DFT results

SrPO₃ (space group No. 139); DFT (r2SCAN); onset of strong absorption (10 per μm): 2.663 eV; reflectance at 589 nm: 20.62 %; refractive index at 589 nm: 2.664; extinction coefficient at 589 nm: 0.000; refractive index at 193 nm: 1.976; extinction coefficient at 193 nm: 0.324
ScGeIO₆ (space group No. 149); DFT (r2SCAN) (remark: doubtful: the cell's symmetry or starting geometry may have kept it from a lower structure); onset of strong absorption (10 per μm): 2.490 eV; extinction coefficient at 193 nm: 0.796